Simulation summary

With r2SCAN+rVV10, we obtain for NaCa<sub>2</sub>SbO (P4/mmm) a volume of 20.9 Å^3/atom. With r²SCAN, we obtain for NaCoGeO4 (P2/m) a volumetric mass density of 4.71 g/cm^3, a decomposition energy ΔE<sub>d</sub> (compound minus competing phases) of 32 meV atom⁻¹ and a cohesive energy of 4.70 eV/atom.